CuSi₂N₃ (Cmc2₁, no. 36) | DFT-HSE06 | calculated band gap Eg 3.44 eV
MgAu₂SiTe₄ (I4̄2m, no. 121) | r²SCAN+rVV10 | atomic volume 30.1 Å3/atom
HfO₂ (Pmn2₁, no. 31) | DFT-r2SCAN | magnetization M 0.00 μ_B/atom
NaBiTeSe (R3m, no. 160) | DFT-HSE06 | calculated band gap Eg 1.73 eV